| Compound | Symmetry | Theory | Result |
|---|---|---|---|
| La₂NSeF | C2/m | HSE06 | theoretical band gap 3.0 eV |
| Ta₄Ru₅Zn | P4/mmm | GGA-PBEsol | atomic volume 15 Å³/atom |